First-principles data

Sn₂Al₂Ba [I4/mmm, #139], neutral aluminum monovacancy, periodic cell with 25 atoms
functional: LDA
density of states within about 0.4 eV of the Fermi level: 0.423 states/eV per atom

HfTl₂Se₃ [P2₁/m, #11], (0 1 0) face, slab thickness = 7.9 Å
functional: r2SCAN
ionization energy: 5.63 eV

AlIn₃As₄ [P3m1, #156], (112̄0) face, slab thickness = 6.3 Å
functional: HSE06
electron affinity: 4.07 eV

SnPdScLi [F4̄3m, #216], gallium at the tin position, site fraction 1/8
functional: LDA
remark: doubtful: it includes the strain energy of another functional's geometry
substitution energy: 0.59 eV